r²SCAN+rVV10 predicts that BaNiSb$_{2}$ in Fmm2, #42 has an imaginary part of the interband dielectric function at 3 eV of 6.1 and an imaginary part of the interband dielectric function at 5 eV of 8.4.
DFT-r2SCAN gives CaLaPtSi$_{3}$ in Fmmm, #69 an imaginary part of the interband dielectric function at 3 eV of 14 and an imaginary part of the interband dielectric function at 5 eV of 8.0.
DFT-r2SCAN predicts that BaNi$_{12}$P$_{6}$ in R-3m, #166 has an imaginary part of the interband dielectric function at 3 eV of 10 and an imaginary part of the interband dielectric function at 5 eV of 6.3.
r²SCAN+rVV10 gives La$_{2}$ScTe$_{2}$S$_{2}$ in I4/mmm, #139 an imaginary part of the interband dielectric function at 0.5 eV of 9.2, an imaginary part of the interband dielectric function at 0.75 eV of 3.1, an imaginary part of the interband dielectric function at 1 eV of 2.6, an imaginary part of the interband dielectric function at 1.25 eV of 3.0, an imaginary part of the interband dielectric function at 1.5 eV of 1.7 and an imaginary part of the interband dielectric function at 2 eV of 1.9.
DFT-r2SCAN gives La$_{4}$Ga$_{3}$ in R-3, #148 an imaginary part of the interband dielectric function at 0.5 eV of 94, an imaginary part of the interband dielectric function at 0.75 eV of 53, an imaginary part of the interband dielectric function at 1 eV of 35, an imaginary part of the interband dielectric function at 1.25 eV of 33, an imaginary part of the interband dielectric function at 1.5 eV of 32 and an imaginary part of the interband dielectric function at 2 eV of 23.
DFT-r2SCAN gives SrMgIn$_{6}$ in Amm2, #38 an imaginary part of the interband dielectric function at 3 eV of 8.4 and an imaginary part of the interband dielectric function at 5 eV of 3.0.
DFT-r2SCAN gives MoPd$_{6}$Cu in P4/mmm, #123 an imaginary part of the interband dielectric function at 0.5 eV of 62, an imaginary part of the interband dielectric function at 0.75 eV of 67, an imaginary part of the interband dielectric function at 1 eV of 71, an imaginary part of the interband dielectric function at 1.25 eV of 61, an imaginary part of the interband dielectric function at 1.5 eV of 61 and an imaginary part of the interband dielectric function at 2 eV of 40.
DFT-r2SCAN gives Ni5Zn in P-62m an imaginary part of the interband dielectric function at 3 eV of 10 and an imaginary part of the interband dielectric function at 5 eV of 7.1.